We ran harmonic transition-state theory on RPBE//rev-vdW-DF2 on the reaction W((CH3)3CN)2* → W(CH3C(CH2)(CH3)N)((CH3)3CN)* + H* on Si-terminated tetragonal WSi2(112) and found that its log10(k_1/s⁻¹), forward step, T = 200 °C is -2.9, its log10(k_1/s⁻¹), forward step, T = 300 °C is -0.2, its log10(k_1/s⁻¹), forward step, T = 400 °C is 1.8 and its common logarithm of the rate constant of the back reaction in s⁻¹ per site, at 300 °C and unit coverages is -7.0. We ran harmonic transition-state theory on RPBE//rev-vdW-DF2 on the reaction Ti(N(CH3)2)Cp(NH)* → Ti(HN(CH3)2)CpN* on N/Ti-terminated TiN(100) (remark: further bonds break past the saddle) and found that its log10(k_1/s⁻¹), forward step, T = 200 °C is -10.6, its log10(k_1/s⁻¹), forward step, T = 300 °C is -6.4, its log10(k_1/s⁻¹), forward step, T = 400 °C is -3.5 and its log₁₀ of the backward rate constant k_b (s⁻¹) at 300 °C is 4.8. When the decomposition of surface-bound C2H2 to surface-bound CHC and hydrogen adatom on W(110) is calculated with harmonic transition-state theory on RPBE//rev-vdW-DF2, the log10(k_1/s⁻¹), forward step, T = 200 °C is 1.9, the log10(k_1/s⁻¹), forward step, T = 300 °C is 3.9, the log10(k_1/s⁻¹), forward step, T = 400 °C is 5.4, the common logarithm of the rate constant of the back reaction in s⁻¹ per site, at 300 °C and unit coverages is 3.2 and the log10 of the fraction of gas-phase collisions with the surface that lead to reaction at 300 °C is 0.0. We ran harmonic transition-state theory on r2SCAN+rVV10//rev-vdW-DF2 on the reaction Al(CH3)2BrCl* → Al(CH3)2Cl* + Br* on Al/Sc-terminated Al3Sc(111) (remark: the same calculation in rev-vdW-DF2 missed its lab check on barriers) and found that its log10(k_1/s⁻¹), forward step, T = 200 °C is 11.5, its log10(k_1/s⁻¹), forward step, T = 300 °C is 11.7, its log10(k_1/s⁻¹), forward step, T = 400 °C is 11.8 and its common logarithm of the rate constant of the back reaction in s⁻¹ per site, at 300 °C and unit coverages is 8.0. When the reaction C2H2* → 2 CH* on Si-terminated C49-TiSi2(021) (axes a < c < b) is calculated with harmonic transition-state theory on optB88-vdW//rev-vdW-DF2 (remark: the same calculation in rev-vdW-DF2 missed its lab check on barriers), the log10(k_1/s⁻¹), forward step, T = 200 °C is 5.9, the log10(k_1/s⁻¹), forward step, T = 300 °C is 7.2, the log10(k_1/s⁻¹), forward step, T = 400 °C is 8.1, the common logarithm of the rate constant of the back reaction in s⁻¹ per site, at 300 °C and unit coverages is -0.5 and the log10 of the fraction of gas-phase collisions with the surface that lead to reaction at 300 °C is 0.0. When the reaction CH3Cl* → CH3* + Cl* on Si-terminated ZrSi2(021) (axes c < a < b) is calculated with harmonic transition-state theory on RPBE//rev-vdW-DF2, the log10(k_1/s⁻¹), forward step, T = 200 °C is 9.6, the log10(k_1/s⁻¹), forward step, T = 300 °C is 10.3, the log10(k_1/s⁻¹), forward step, T = 400 °C is 10.9, the common logarithm of the rate constant of the back reaction in s⁻¹ per site, at 300 °C and unit coverages is -8.4 and the log10 of the fraction of gas-phase collisions with the surface that lead to reaction at 300 °C is -6.3. When the reaction Rh(cyclo[CH2CHCHCHCHCH])(EtCp)* → Rh(EtCp)* + cyclo[CH2CHCHCHCHCH]* on Rh(111) is calculated with harmonic transition-state theory on RPBE//rev-vdW-DF2 (remark: an earlier saddle may be higher), the log10(k_1/s⁻¹), forward step, T = 200 °C is 7.5, the log10(k_1/s⁻¹), forward step, T = 300 °C is 8.4, the log10(k_1/s⁻¹), forward step, T = 400 °C is 9.1 and the common logarithm of the rate constant of the back reaction in s⁻¹ per site, at 300 °C and unit coverages is -2.2. We ran harmonic transition-state theory on rev-vdW-DF2 on the decomposition of surface-bound CH3C(O)2CHC(CH2)O to surface-bound CH3C(O)2CC(CH2)O and hydrogen adatom on Mo(111) (remark: this method missed its lab check on barriers) and found that its log10(k_1/s⁻¹), forward step, T = 200 °C is 5.6, its log10(k_1/s⁻¹), forward step, T = 300 °C is 6.9, its log10(k_1/s⁻¹), forward step, T = 400 °C is 7.9 and its common logarithm of the rate constant of the back reaction in s⁻¹ per site, at 300 °C and unit coverages is 4.5. We ran harmonic transition-state theory on optB88-vdW//rev-vdW-DF2 on the reaction NH* → H* + N* on Sc/Si-terminated ScSi(010) (axes c < a < b) (remark: the same calculation in rev-vdW-DF2 missed its lab check on barriers; the program warned about an electronic state) and found that its log10(k_1/s⁻¹), forward step, T = 200 °C is 1.2, its log10(k_1/s⁻¹), forward step, T = 300 °C is 3.4 and its log10(k_1/s⁻¹), forward step, T = 400 °C is 4.9. When the reaction HI* → H* + I* on Si-terminated Mo3Si(110) is calculated with harmonic transition-state theory on optB88-vdW//rev-vdW-DF2 (remark: the same calculation in rev-vdW-DF2 missed its lab check on barriers), the log10(k_1/s⁻¹), forward step, T = 200 °C is 12.1, the log10(k_1/s⁻¹), forward step, T = 300 °C is 12.2, the log10(k_1/s⁻¹), forward step, T = 400 °C is 12.3, the common logarithm of the rate constant of the back reaction in s⁻¹ per site, at 300 °C and unit coverages is 4.7 and the log10 of the fraction of gas-phase collisions with the surface that lead to reaction at 300 °C is 0.0. When the dissociation of SiI3OC(CH3)(CHC(CH3)(O))* into acac* and SiI3* on Ru/Si-terminated RuSi(110) (CsCl structure) (acac: acetylacetonate) is calculated with harmonic transition-state theory on rev-vdW-DF2 (remark: this method missed its lab check on barriers; a lower, chelated state may have been missed; it probably has a faster way to split; only an estimate, as no saddle converged), the log10(k_1/s⁻¹), forward step, T = 200 °C is 6.1, the log10(k_1/s⁻¹), forward step, T = 300 °C is 7.1 and the log10(k_1/s⁻¹), forward step, T = 400 °C is 7.9. We ran harmonic transition-state theory on rev-vdW-DF2 on the reaction cyclo[CH(SiCl2)CHCHCHCH]* → cyclo[CH(SiCl)CHCHCHCH]* + Cl* on Si-terminated hexagonal MoSi2(10-11) (remark: this method missed its lab check on barriers) and found that its log10(k_1/s⁻¹), forward step, T = 200 °C is 11.3, its log10(k_1/s⁻¹), forward step, T = 300 °C is 11.6, its log10(k_1/s⁻¹), forward step, T = 400 °C is 11.7 and its common logarithm of the rate constant of the back reaction in s⁻¹ per site, at 300 °C and unit coverages is 8.5.